Simulation summary

| Formula | Space group | Case | Method | Remark | Result |
|---|---|---|---|---|---|
| amorphous SiO2 with 4.1 OH per nm² | - | etch step (*O)2SiF(OH) + HF(g) + HF(g) → (*O)SiF2(OH) + *OH + HF(g) (HF breaking the Si-O back bond, with a second HF as the proton's relay), at a site where one Si atom starts bonded to F at 1.59, O at 1.59, O at 1.61, O at 1.63 Å, 1.45 nm² cell | r2SCAN+rVV10 | not checked against measurements; a better way to the gas may need less; one patch of a glass that a learned potential made; one site of one small amorphous model; the reference surface relaxed to a lower form; the surface is metastable, as it has a lower form | E_des(product) 0.72 eV |
| titanium disilicide | #70 | magnesium replacing titanium | DFT-r2SCAN | not checked against measurements | heat of solution of magnesium (references: bulk Mg and bulk Ti) 3.10 eV |
| InAl₇N₈ (indium aluminum nitride) | #8 | cobalt in an interstitial position, an ordered alloy, with chemical potentials relative to the elements of -0.07 eV for Co | r2SCAN with HSE06 band edges | a lower state may be missing; an unsure finite-size correction; not checked against measurements | defect formation energy ΔHD,q (q = +3, EF = EV) -0.62 eV |
| LaF₃ surface with (0001) orientation | - | reaction La* + F* + Si(CH3)3(OCH3)(g) → La(OCH3)* + SiF(CH3)3(g) at a top La atom (originally bonded to 9 F), 1.33 nm² cell | ωB97M-V//r2SCAN+rVV10 | not checked against measurements | reaction energy of the ligand's uptake 0.00 eV |